First-principles data

Cs2SnCl5Br (space group #107)
functional: DFT-PBEsol
elastic modulus C33: 16.37 GPa
elastic modulus C44: 7.33 GPa
Hill-averaged Poisson ratio: 0.264
polycrystalline longitudinal sound velocity: 2.250 km/s
transverse acoustic velocity v_T in polycrystalline form: 1.274 km/s
θ_D from elastic constants: 133.3 K

ZnSc4Zr (space group P4/mmm)
functional: DFT-PBEsol
elastic modulus C33: 94.47 GPa
elastic modulus C44: 53.63 GPa
intraband plasma frequency ω_p (isotropic average): 2.906 eV
basal-plane Drude plasma energy ħω_p: 2.998 eV
ħω_p,c: 2.713 eV
directionally averaged resistivity–mean free path product: 16.48 10⁻¹⁶ Ω m²

Cs2Na2OAt2 (space group I4/mmm)
functional: PBE0
elastic modulus C33: 14.54 GPa
elastic modulus C44: 1.78 GPa
Hill-averaged Poisson ratio: 0.322

BaAl2PtSi (space group #107)
functional: DFT-PBEsol
elastic modulus C33: 141.9 GPa
elastic modulus C44: 51.23 GPa
intraband plasma frequency ω_p (isotropic average): 4.382 eV
basal-plane Drude plasma energy ħω_p: 4.779 eV
ħω_p,c: 3.452 eV
directionally averaged resistivity–mean free path product: 15.28 10⁻¹⁶ Ω m²

P2Te2S (space group #166)
functional: HSE06+D3(BJ)
elastic modulus C33: 65.11 GPa
elastic modulus C44: 30.40 GPa
Hill-averaged Poisson ratio: 0.194
polycrystalline longitudinal sound velocity: 4.436 km/s
transverse acoustic velocity v_T in polycrystalline form: 2.732 km/s
θ_D from elastic constants: 323.6 K

Ga3Al2P4Bi (space group R3m)
functional: DFT-PBEsol
elastic modulus C33: 127.6 GPa
elastic modulus C44: 24.68 GPa
Hill-averaged Poisson ratio: 0.309
polycrystalline longitudinal sound velocity: 4.974 km/s
transverse acoustic velocity v_T in polycrystalline form: 2.615 km/s
θ_D from elastic constants: 309.9 K

Pt9MgAl2 (space group #164)
functional: DFT-PBEsol
elastic modulus C33: 406.8 GPa
elastic modulus C44: 87.21 GPa
Hill-averaged Poisson ratio: 0.319
polycrystalline longitudinal sound velocity: 4.625 km/s
transverse acoustic velocity v_T in polycrystalline form: 2.384 km/s
θ_D from elastic constants: 324.7 K

TiPtGe (space group #186)
functional: DFT-PBEsol
elastic modulus C33: 169.3 GPa
elastic modulus C44: 56.20 GPa
basal-plane Drude plasma energy ħω_p: 2.366 eV
directionally averaged resistivity–mean free path product: 32.37 10⁻¹⁶ Ω m²
in-plane ρλ product: 35.83 10⁻¹⁶ Ω m²
ρ_0λ along c: 27.13 10⁻¹⁶ Ω m²

Sn2SiGe3 (space group #156)
functional: DFT-PBEsol
elastic modulus C33: 121.0 GPa
elastic modulus C44: 32.57 GPa
Hill-averaged Poisson ratio: 0.252
theoretical Vickers hardness (H_v, empirical model): 5.294 GPa
polycrystalline longitudinal sound velocity: 4.543 km/s
transverse acoustic velocity v_T in polycrystalline form: 2.615 km/s

Ta3Nb2Ag (space group #123)
functional: DFT-PBEsol
elastic modulus C33: 243.2 GPa
elastic modulus C44: 52.37 GPa
intraband plasma frequency ω_p (isotropic average): 5.268 eV
basal-plane Drude plasma energy ħω_p: 5.855 eV
ħω_p,c: 3.833 eV
directionally averaged resistivity–mean free path product: 8.710 10⁻¹⁶ Ω m²

PdPtAgIn (space group #139)
functional: DFT-PBEsol
elastic modulus C33: 185.1 GPa
elastic modulus C44: 81.45 GPa
Hill-averaged Poisson ratio: 0.372
polycrystalline longitudinal sound velocity: 4.077 km/s
transverse acoustic velocity v_T in polycrystalline form: 1.838 km/s
θ_D from elastic constants: 243.1 K

ZrMoNbN3 (space group #156)
functional: DFT-PBEsol
elastic modulus C33: 424.9 GPa
elastic modulus C44: 197.9 GPa
Hill-averaged Poisson ratio: 0.334
polycrystalline longitudinal sound velocity: 7.537 km/s
transverse acoustic velocity v_T in polycrystalline form: 3.767 km/s
θ_D from elastic constants: 571.4 K

In2Al2PBi3 (space group #160)
functional: DFT-PBEsol
elastic modulus C33: 83.62 GPa
elastic modulus C44: 16.15 GPa
Hill-averaged Poisson ratio: 0.321
polycrystalline longitudinal sound velocity: 3.294 km/s
transverse acoustic velocity v_T in polycrystalline form: 1.693 km/s
θ_D from elastic constants: 178.7 K

VTaNbC3 (space group #164)
functional: DFT-PBEsol
elastic modulus C33: 565.5 GPa
elastic modulus C44: 256.0 GPa
Hill-averaged Poisson ratio: 0.224
polycrystalline longitudinal sound velocity: 7.962 km/s
transverse acoustic velocity v_T in polycrystalline form: 4.749 km/s
θ_D from elastic constants: 720.1 K

HfNiSi (space group #139)
functional: DFT-PBEsol
elastic modulus C33: 351.0 GPa
elastic modulus C44: 108.4 GPa
intraband plasma frequency ω_p (isotropic average): 4.162 eV
basal-plane Drude plasma energy ħω_p: 3.344 eV
ħω_p,c: 5.441 eV
directionally averaged resistivity–mean free path product: 11.08 10⁻¹⁶ Ω m²

Ag2Pt3Zn (space group P4/mmm)
functional: DFT-HSE06
elastic modulus C33: 190.8 GPa
elastic modulus C44: 61.33 GPa
Hill-averaged Poisson ratio: 0.371
polycrystalline longitudinal sound velocity: 3.850 km/s
transverse acoustic velocity v_T in polycrystalline form: 1.746 km/s
θ_D from elastic constants: 234.6 K

Ba2SrGa2 (space group #164)
functional: DFT-HSE06
elastic modulus C33: 29.18 GPa
elastic modulus C44: 11.91 GPa
Hill-averaged Poisson ratio: 0.274
polycrystalline longitudinal sound velocity: 2.650 km/s
transverse acoustic velocity v_T in polycrystalline form: 1.478 km/s
θ_D from elastic constants: 144.3 K

CdGeSe2 (space group #123)
functional: DFT-PBEsol
elastic modulus C33: 146.3 GPa
elastic modulus C44: 24.89 GPa
Hill-averaged Poisson ratio: 0.281
polycrystalline longitudinal sound velocity: 4.230 km/s
transverse acoustic velocity v_T in polycrystalline form: 2.334 km/s
θ_D from elastic constants: 276.9 K

potassium hexafluoroplatinate(V) (KPtF6) (space group #148)
functional: DFT-PBEsol
elastic modulus C33: 31.16 GPa
elastic modulus C44: 6.64 GPa
Hill-averaged Poisson ratio: 0.280
polycrystalline longitudinal sound velocity: 2.300 km/s
transverse acoustic velocity v_T in polycrystalline form: 1.271 km/s
θ_D from elastic constants: 171.3 K

YSc2Ni3 (space group #123)
functional: DFT-PBEsol
elastic modulus C33: 177.7 GPa
elastic modulus C44: 40.28 GPa
intraband plasma frequency ω_p (isotropic average): 5.686 eV
basal-plane Drude plasma energy ħω_p: 5.813 eV
ħω_p,c: 5.421 eV
directionally averaged resistivity–mean free path product: 8.095 10⁻¹⁶ Ω m²

VReS3Te (space group #156)
functional: rVV10
elastic modulus C33: 70.76 GPa
elastic modulus C44: 14.39 GPa
Hill-averaged Poisson ratio: 0.274

BaAl2SnO6 (space group #148)
functional: DFT-PBEsol
elastic modulus C33: 186.7 GPa
elastic modulus C44: 24.89 GPa
ω_max(Γ) of the simulation cell: 618.6 cm-1
Hill-averaged Poisson ratio: 0.290
polycrystalline longitudinal sound velocity: 6.186 km/s
transverse acoustic velocity v_T in polycrystalline form: 3.364 km/s

KLi2VO4 (space group #121)
functional: DFT-PBEsol
elastic modulus C33: 70.01 GPa
elastic modulus C44: 27.42 GPa
Hill-averaged Poisson ratio: 0.277
polycrystalline longitudinal sound velocity: 5.803 km/s
transverse acoustic velocity v_T in polycrystalline form: 3.223 km/s
θ_D from elastic constants: 462.6 K

ZrNbAlC (space group P-6m2)
functional: DFT-PBEsol
elastic modulus C33: 263.1 GPa
elastic modulus C44: 117.0 GPa
Hill-averaged Poisson ratio: 0.233
polycrystalline longitudinal sound velocity: 7.066 km/s
transverse acoustic velocity v_T in polycrystalline form: 4.171 km/s
θ_D from elastic constants: 551.9 K